Calculated properties

Q: What does PBEsol on HSE06 geometries give for the N_O–N_O center in zircon-type ZrSiO4 (charge -1, spin 1/2, about C1 symmetry, nucleus: Zr with 7 O at 2.13 to 2.30 Å and 1 N at 2.16 Å, 2.16 Å from the atom with the most spin) (remark: this charge is never the stable one; the sign means little, as η is near 1)?
A: The quadrupole coupling eQVzz/h of ⁹¹Zr is -30.4 MHz.